## MnAuF3 (P1)
r2SCAN+U results
remark: the magnetic order is undecided
magnetization M: 0.05 μ_B/atom

## Ga2MoO6 (P6_3/mmc)
DFT (r2SCAN) results
magnetization M: 0.00 μ_B/atom

## Cr3Si-type Nb3Al
DFT (r2SCAN) results
magnetization M: 0.00 μ_B/atom

## VCrMn4Ge2C2 (Amm2)
DFT (r2SCAN) results
remark: the magnetic order is undecided
magnetization M: 1.30 μ_B/atom

## Ag2Se (P4/nmm)
hybrid DFT (HSE06) results
magnetization M: 0.00 μ_B/atom

## BaSrZrO4 (P-1)
DFT (r2SCAN) results
magnetization M: 0.00 μ_B/atom

## TiNbF6 (P-1)
r2SCAN+U results
magnetization M: 0.38 μ_B/atom

## FeNbTe2 (P3m1)
DFT (r2SCAN) results
magnetization M: 0.00 μ_B/atom

## LaIrAs (I4_1md)
revTPSS results
magnetization M: 0.00 μ_B/atom

## Tl2Ba2GeSe5 (Immm)
DFT (r2SCAN) results
magnetization M: 0.00 μ_B/atom

## CoInSn2 (Cmmm)
DFT (r2SCAN) results
magnetization M: 0.00 μ_B/atom

## Ni2Mn3O8 (P4_32_12)
DFT (r2SCAN) results
magnetization M: 0.00 μ_B/atom